DFT (LDA) gives Ga₄P₃Sb in Cm a calculated band gap Eg of 0.2 eV.